Computed values

compound & space group & theory & result \\
\hline
trigonal Na2Pb2Ge2O7 & P-3 & r2SCAN shifted to the HSE06 gap & refractive index at long wavelengths 1.94; electronic permittivity 3.78; refractive index at 589 nm 2.01; birefringence at long wavelengths 0.064; birefringence at 589 nm 0.081; Abbe number 21 \\
CsLuCuSe3 & P21/m & r2SCAN+rVV10 & plasma frequency 1.67 eV; rms Fermi velocity 2.41 ×10⁵ m/s; resistivity times mean free path 45.1 ×10⁻¹⁶ Ω m²; lowest plasma frequency 0.70 eV; highest plasma frequency 2.41 eV; resistivity times mean free path along best axis 22.1 ×10⁻¹⁶ Ω m² \\
tetragonal Y-Zr-Sn compound YZrSn & P4/nmm & r²SCAN & mean interband ε2 from 800 to 2500 nm 21 \\
monoclinic InCmCl6 & C2 & HSE & calculated least direct gap 4.64 eV; calculated band gap with spin-orbit coupling 4.34 eV \\